Computed values

formula	system	functional	remark	result
(2×2) phase of fcc-site O on Ir(111) at 1/4 ML coverage	C atom (bonded to 3 H and C) of intact adsorbed Pt(MeCp)Me3, θ = 0.98 nm⁻²	r²SCAN+rVV10	-	smallest bonded C–H distance 1.09 Å; maximum bond distance r_max(C–H) 1.10 Å; d_C-C 1.48 Å; height above the topmost non-hydrogen atom of the adsorbate-free surface 2.9 Å
adsorbate-free CoSi2(111) cut to expose an intact Si-Co-Si sandwich layer	C atom (bonded to 3 H and O) of intact adsorbed SiMe3(OMe), θ = 0.91 nm⁻²	r²SCAN+rVV10	-	smallest bonded C–H distance 1.08 Å; maximum bond distance r_max(C–H) 1.09 Å; interatomic distance between bonded C and O atoms 1.46 Å; height above the topmost non-hydrogen atom of the adsorbate-free surface 2.5 Å
a-SiO2 (4.1 OH/nm²)	C atom (in a molecule with no bond to the surface; bonded to 2 H and 2 C; 0.9 Å below the adsorbate-free surface's top heavy atom) of intact adsorbed HexSH, θ = 0.69 nm⁻²	r²SCAN+rVV10	one small patch, and a learned potential made the glass; the surface is metastable, as it has a lower form	smallest bonded C–H distance 1.09 Å; maximum bond distance r_max(C–H) 1.10 Å; d_C-C 1.52 Å
Mo(110), with half a layer of O in threefold hollows (2×1)	C atom (bonded to 2 H and 2 C; one of 2 alike) of intact adsorbed (benzene)(1,3-cyclohexadiene)ruthenium, coverage 0.89 per nm²	r²SCAN+rVV10	partly dissociated, with a bond stretched by over 18%; at best metastable, as a reacted form is lower	smallest bonded C–H distance 1.09 Å; maximum bond distance r_max(C–H) 1.10 Å; shortest C–C bond length 1.52 Å; C-C bond length (max) 1.54 Å; height above the topmost non-hydrogen atom of the adsorbate-free surface 4.4 Å
bare TiN(100)	C atom (in C6H18HfN3; bonded to 3 H and N; one of 6 alike) of the adsorbed product of the step Hf(NMe2)4 → Hf(NMe2)3* + NMe2*, coverage 0.86 per nm²	r²SCAN+rVV10	the program warned about the relaxation's electronic state; the product may have lower forms	smallest bonded C–H distance 1.09 Å; maximum bond distance r_max(C–H) 1.10 Å; interatomic distance between bonded C and N atoms 1.46 Å; height above the topmost non-hydrogen atom of the adsorbate-free surface 2.8 Å
amorphous InGaZnO4 with 6.9 OH per nm²	C atom (in C2H6Si; bonded to 3 H and Si; C-Si 1.88 Å) of the adsorbed product of the step O-H* + O-SiMe2(NMe2)* → (O)2SiMe2* + HNMe2 (earlier: SiMe2(NMe2)2 binds at O-H and loses NMe2 as HNMe2), coverage 0.86 per nm²	r²SCAN+rVV10	one small patch, and a learned potential made the glass; the surface is metastable, as it has a lower form; the product may have lower forms	smallest bonded C–H distance 1.09 Å; maximum bond distance r_max(C–H) 1.10 Å; height above the topmost non-hydrogen atom of the adsorbate-free surface -0.2 Å
uncovered (0001) face of ruthenium	C atom (bonded to 3 H and Si; C-Si 1.89 Å) of intact adsorbed SiHMe3, θ = 0.99 nm⁻²	r²SCAN+rVV10	at best metastable, as a reacted form is lower	smallest bonded C–H distance 1.09 Å; maximum bond distance r_max(C–H) 1.13 Å; height above the topmost non-hydrogen atom of the adsorbate-free surface 2.8 Å
uncovered (110) face of tungsten	C atom (bonded to 2 H and C, and to 3 W of the surface) of intact adsorbed (2,4-dimethylpentadienyl)(ethylcyclopentadienyl)ruthenium, θ = 0.88 nm⁻²	r²SCAN+rVV10	partly dissociated, with a bond stretched by over 18%	smallest bonded C–H distance 1.13 Å; maximum bond distance r_max(C–H) 1.16 Å; d_C-C 1.49 Å; minimum C–W bond distance to the substrate 2.30 Å; longest C–W(surf) bond length 2.51 Å; height above the topmost non-hydrogen atom of the adsorbate-free surface 1.8 Å
bare β-Si3N4(0001)	C atom (in C9H24HfN3; bonded to 3 H, C and Hf) of the adsorbed product of the step Hf(NEtMe)4 → Hf(NEtMe)3* + NEtMe*, coverage 0.67 per nm²	r²SCAN+rVV10	the surface is metastable, as it has a lower form; the product may have lower forms	smallest bonded C–H distance 1.09 Å; maximum bond distance r_max(C–H) 1.11 Å; d_C-C 1.53 Å; interatomic distance between bonded C and Hf atoms 2.57 Å; height above the topmost non-hydrogen atom of the adsorbate-free surface 1.9 Å
uncovered (111) face of rhodium	C atom (in CH3; bonded to 3 H, and to 2 Rh of the surface) of reacted GaMe3 (split into CH3Ga (on Rh) and 2 × CH3 (on Rh)), θ = 1.01 nm⁻²	r²SCAN+rVV10	other products may be lower	smallest bonded C–H distance 1.09 Å; maximum bond distance r_max(C–H) 1.16 Å; minimum C–Rh bond distance to the substrate 2.12 Å; longest C–Rh(surf) bond length 2.30 Å; height above the topmost non-hydrogen atom of the adsorbate-free surface 1.9 Å
clean (-111)-oriented monoclinic ZrO2 surface	C atom (in C2H6N; bonded to 3 H and N; 1.5 Å above the adsorbate-free surface's top heavy atom) of the adsorbed product of the step SiMe3(NMe2) → SiMe3* + NMe2*, θ = 0.75 nm⁻²	r²SCAN+rVV10	the product may have lower forms	smallest bonded C–H distance 1.08 Å; maximum bond distance r_max(C–H) 1.10 Å; interatomic distance between bonded C and N atoms 1.47 Å
bare α-Al2O3 (0001) substrate	C atom (bonded to 2 H, N and C; one of 4 alike) of intact adsorbed SiH2(NEt2)2, θ = 0.73 nm⁻²	r²SCAN+rVV10	partly dissociated, with a bond stretched by over 18%	smallest bonded C–H distance 1.09 Å; maximum bond distance r_max(C–H) 1.10 Å; interatomic distance between bonded C and N atoms 1.49 Å; d_C-C 1.52 Å; height above the topmost non-hydrogen atom of the adsorbate-free surface 2.8 Å
hydroxylated (0001) surface of wurtzite ZnO with 5.6 bridging OH groups per nm²	C atom (in C2H5O; bonded to 3 H and C) of reacted EtOH (split into C2H5O (on Zn) and H (on O)), θ = 0.92 nm⁻²	r²SCAN+rVV10	the slab has an unscreened polarization field; other products may be lower	smallest bonded C–H distance 1.09 Å; maximum bond distance r_max(C–H) 1.10 Å; d_C-C 1.52 Å; height above the topmost non-hydrogen atom of the adsorbate-free surface 1.8 Å
pristine MgO (100) facet	C atom (bonded to 3 H and N; one of 2 alike) of intact adsorbed HNMe2, θ = 0.71 nm⁻²	r²SCAN+rVV10	-	smallest bonded C–H distance 1.09 Å; maximum bond distance r_max(C–H) 1.10 Å; interatomic distance between bonded C and N atoms 1.46 Å; height above the topmost non-hydrogen atom of the adsorbate-free surface 3.0 Å
bare monoclinic HfO2(-111)	C atom (bonded to 2 H, C and Al; C-C 1.54 Å, C-Al 2.00 Å) of intact adsorbed AlEt3, coverage 0.76 per nm²	r²SCAN+rVV10	-	smallest bonded C–H distance 1.10 Å; maximum bond distance r_max(C–H) 1.11 Å; height above the topmost non-hydrogen atom of the adsorbate-free surface 1.9 Å